p(2×2)-O/Ir(111) (0.25 ML, fcc hollow), C atom (bonded to O and Co, and to Ir of the surface; one of 2 alike) of intact adsorbed CoCp(CO)2, coverage 0.98 per nm² by r²SCAN ΔSCF on r²SCAN+rVV10 geometries (remark: its lab check passed, but had no case like this; at best metastable, as a reacted form is lower; a bond of the surface opens) => BE(C 1s) relative to the Fermi edge with single-line experimental calibration 285.80 eV
bare Ge(100), with buckled dimers (p(2×2)), reaction AlMe2* → AlMe* + Me* (further dissociation; following AlMe3 → AlMe2* + Me*; the grafted Al is bonded to two Ge of the surface), 1.28 nm² cell by r²SCAN+rVV10 => C-Ge internuclear distance across the new bond in the optimized product structure 1.98 Å
reaction Ru(C2H5)Cp(CO)2* → Ru(CH3CH)Cp(CO)2* + H* on Ru(10-15) precovered with 1.8 (Cp) per nm², 1.69 nm² cell by RPBE//rev-vdW-DF2 (remark: the barrier may be far too high, as the path may not begin at the reactant's lowest pose) => E_a from the adsorbed reactant 0.39 eV, transition-state level on the energy profile, with the gas-phase reactant as zero -0.15 eV
N at the Σ = 9 (114)[1-10] symmetric tilt grain boundary in bcc W, interstitial, 1.17 solute atoms per nm² by r²SCAN + Landauer transport (remark: this method missed its lab check on pure metals' clean boundaries; may not be converged) => impurity-induced excess boundary resistance (resistance × area) 0.030 fΩ m², RA product 1.35 fΩ m², mean electron reflectivity 54.1 %, area-normalized Landauer conductance 0.3999 ×10¹⁵ S/m²
amorphous phase of In-Ga-Zn-O with 3:1:1 cation stoichiometry, O atom (bonded to 2 In and 2 Zn; 3.83 Å from the defect) at interstitial H (charge +1; as a hydroxyl; nearest metals In at 2.4 Å, Zn at 2.5 Å, Zn at 2.6 Å, In at 2.6 Å and In at 2.6 Å) by r2SCAN (remark: not checked against measurements; a learned potential made the glass; without the cell's charged background, about 0.2 eV higher per unit of positive charge; with the core hole its sign may differ) => O 1s binding energy shift without final-state effects, relative to the O average in the defect-free film -0.05 eV, O 1s binding energy shift without final-state effects, relative to the same atom in the absence of the defect 0.26 eV
AlSb (aluminum antimonide) (No. 216), in tension along [110], other stresses relaxed by r2SCAN => volumetric strain at a tensile strain of 30% -0.6 %
a-InGaZnO4 with 6.9 surface OH sites per nm², band of the Al-O stretch of OH bonded to Al and In (mixed with the Al-O stretch of OH bonded to Al and Zn; one mode per cell) at the reacting site after the step O-AlCl2* + H2O → O-AlCl(OH)* + HCl (earlier: AlCl3 monomer binds at O-H and loses Cl as HCl), 1.2 nm² cell by PBEsol (remark: not checked against measurements; one small patch, and a learned potential made the glass; the product may have lower forms; rough, from few k-points) => in-plane infrared intensity I_x + I_y per cell 210 km/mol
4H-SiC(000-1), with one H on each top C atom, etch step (*Si)3CH + CF3(g) → (*Si)3C• + CHF3(g) (CF3• taking H), 0.98 nm² cell by rev-vdW-DF2//r²SCAN+rVV10 (remark: not checked against measurements; on the hexagonally stacked one of this polytype's two terraces) => pre-reaction adsorption energy (negative = favorable) -0.18 eV, ΔE_rxn with reactants and products at infinite separation -0.27 eV, energy of reaction from infinitely separated reactants to surface-bound products prior to desorption -0.58 eV, desorption energy E_des of the volatile product 0.31 eV
surface reaction SiH3CH3* → SiH2CH3* + H* on silicon-terminated Mo3Si(110) precovered with 3.7 N(CH3)2/nm², 1.35 nm² cell by optB88-vdW//rev-vdW-DF2 (remark: the same calculation in rev-vdW-DF2 missed its lab check on clean surfaces' barriers; the layer rearranges into a higher form than its reference, and a lower one may exist; the search may have missed a lower arrangement of the layer) => E_a from the adsorbed reactant 0.42 eV, E_a,rev (from separately adsorbed products) 0.28 eV, transition-state level on the energy profile, with the gas-phase reactant as zero -0.66 eV, transition-state destabilization relative to the clean surface, both energies referenced to the gas (positive = less stable) 0.26 eV
hydroxylated α-cristobalite SiO2(101) (single silanols, 4.9 OH/nm²), band of the antisymmetric Si-C stretch of CH3 bonded to Si (mixed with the motion of the slab's own bonds; rock of CH3 bonded to Si; 2 modes per cell) at the reacting site before the step O-SiMe3* + HfCl4 → O-HfCl3* + SiMe3Cl (earlier: SiMe3(NMe2) binds at O-H and loses NMe2 as HNMe2), 1.6 nm² cell by rev-vdW-DF2 => average bond length for the stretching mode 1.870 Å
h-BN (P63/mmc), O on N's site next to a vacancy of B, at the measured lattice, charge 0, spin 1, about C2v symmetry, nucleus: B with 3 N at 1.44 to 1.45 Å, 3.7 Å from the atom with the most spin, mean of 2 alike, the higher in isotropic coupling's size of 2 such by HSE06 (remark: in a test radical the isotropic part was over 25% off the all-electron value) => isotropic ¹¹B hyperfine coupling constant 4.60 MHz, axial part b of the boron-11 hyperfine tensor (where A∥ = a + 2b) 0.74 MHz
gas-phase silylation NbH3Cp2 + SiH4 → NbH2(SiH3)Cp2 + H2 by ωB97X-D3(BJ) => r(Nb–H) of the reacting bond in the first reactant 1.74 Å, BO_Mayer(Nb–H) of the reacting bond in reactant 1 0.85, Nb Hirshfeld charge (first reactant) 0.41 e, internuclear distance of the reacting H–Si bond in the second reactant 1.48 Å, BO_Mayer(H–Si) of the reacting bond in reactant 2 0.96
(Gd, Si)-codoped HfO2 in the antipolar Pbca structure (12.5% and 6.25% cation substitution, respectively, with compensating vacancies at 3.12% of O sites), stress-free, one quasi-random Hf26Gd4Si2O62 cell by LDA (remark: not checked against measurements; the polar phase is strongly distorted) => relative energy (polar Pca2_1 phase = 0) -3.7 meV per formula unit
rocksalt magnesium oxide, substitutional Li impurity at the Mg site next to a substitutional N impurity at the O site (Li_Mg–N_O), charge +1, spin 1/2, about C1 symmetry, nucleus: Mg with 5 O at 2.04 to 2.12 Å and 1 N at 2.32 Å, 2.32 Å from the atom with the most spin, mean of 2 alike by PBEsol on HSE06 geometries (remark: this charge is never the stable one; the isotropic part lacks core polarization) => A_iso(²⁵Mg) -2.45 MHz, anisotropic ²⁵Mg hyperfine coupling constant b (A∥ = a + 2b) -0.99 MHz
vacancy-compensated Ba-doped Pca2₁ ZrO2, Ba on 6.25% of cation sites and vacancies on 3.12% of O sites, (111) film at 0% biaxial strain, one quasi-random Zr30Ba2O62 cell, uniform polarization reversal with oxygen crossing the cation planes, through Pbcm by HSE06 on r²SCAN+rVV10 geometries => calculated VBM–CBM gap (at the transition state) 4.91 eV
initially clean Au(100) after adsorption of 5.9 S atoms per nm², 1.34 nm² cell by r²SCAN+rVV10 (remark: a rebuilt layer, which a real surface needn't reach; from a provisional projection) => average ICOHP per intact Au–Au back bond before the surface is modified, for a lifted surface Au that goes on to bind 2 added S -0.84 eV, average ICOHP per intact back bond to Au on the modified surface (raised surface Au coordinated by 2 added S) -0.49 eV